{"formula": "rhombohedral Pb₄SnTe₅", "sg": "R3̄m, #166", "case": "-2% biaxial strain in the (0001) plane", "xc": "MACE-MPA-0 (machine-learned potential)", "volume [Å³ per atom]": 34}
{"formula": "Hf3TiIr4", "sg": "Imm2", "xc": "HSE", "volume [Å³ per atom]": 17}
{"formula": "cubic Ti₆IrBi", "sg": "Pm3̄, #200", "case": "+1% biaxial strain in the (001) plane", "xc": "GGA-PBEsol", "lowest optical phonon at the zone centre (negative if imaginary) [cm⁻¹]": 92.18}
{"formula": "orthorhombic Ti₅Mo", "sg": "Cmmm, #65", "xc": "r²SCAN", "density [g/cm³]": 5.489, "mean distance to the nearest neighbour [Å]": 2.687, "lattice constant a [Å]": 4.574, "lattice constant b [Å]": 14.07, "lattice constant c [Å]": 3.153, "mean distance from the Ti site to its 14 nearest neighbours [Å]": 3.009}
{"formula": "tetragonal SnSi₄", "sg": "I4̄m2, #119", "xc": "LDA", "volume [Å³ per atom]": 22}
{"formula": "triclinic MnNbVO₆", "sg": "P1, #1", "case": "on the lattice of CuNbVO6", "xc": "BEEF-vdW", "largest spin moment on one atom [μB]": 4.264}
{"formula": "rhombohedral Al₂PSb", "sg": "R3m, #160", "case": "at 1 GPa", "xc": "r²SCAN", "change in volume [%]": -1.409}
{"formula": "orthorhombic CaMgSeS", "sg": "Amm2, #38", "case": "-3.6% uniaxial strain along [010], other dimensions held", "xc": "GGA-PBEsol", "calculated smallest direct gap [eV]": 2.516}